| Compound | Symmetry | Theory | Paramagnetic Curie–Weiss temperature [K] |
|---|---|---|---|
| trigonal ScAlIrO6 | No. 163 | r2SCAN | -472 |